Sr3Ca3GeO8 (space group #12), under biaxial strain of +3% in the (001) plane | M06-2X | calculated band gap: 5.95 eV
Nb3Au2 intermetallic (space group #139), under biaxial strain of -1.2% in the (001) plane | r2SCAN (remark: without LO-TO splitting) | highest zone-center phonon: 248 cm-1
Si3C (space group #12), under biaxial strain of -0.75% in the (001) plane | GFN1-xTB (tight binding) | density of states within about 0.2 eV of the Fermi level: 0.323 states/eV per atom | energy relative to the unstrained cell: 1.004 meV/atom | mean in-plane stress, positive in tension: -1.299 GPa
InAl3As4 (space group Pmm2) | r2SCAN | static dielectric constant: 11.2
Sn6Si3Ge (space group #160) | PET-OMAD-S (machine-learned potential) | transverse speed of sound in a polycrystal: 2.144 km/s | elastic Debye temperature: 233.1 K
W4S5Se3 (space group #156) | optB86b-vdW | volume: 18.9 Å³/atom
yttrium platinum antimonide YPt6Sb (space group #123) | MACE-MPA-0 (machine-learned potential) | volume: 17.3 Å³/atom
Mo2AlRh intermetallic (space group #65) | r2SCAN (remark: doubtful) | density of states within about 0.2 eV of the Fermi level: 0.645 states/eV per atom | mean Fermi velocity: 4.730 10⁵ m/s